Simulation summary

Calculations on ZnNi2Sb in #225 with OFR2 yield a mean atomic volume of 13.5 A^3/atom. Calculations on Al2Si2TeS in #10 with optPBE-vdW yield a formation energy from the elements of -0.50 eV atom⁻¹. With hybrid DFT (HSE06), we obtain for indium niobate in #13 (sheared by +1.5% between the [100] and [010] axes) a lowest zone-centre optic mode frequency (negative when imaginary) of 118.5 cm-1. Calculations on NaAlZrO4 in #82 with DFT (r2SCAN) yield a directionally averaged hole effective mass (harmonic mean) of 3.429 mₑ.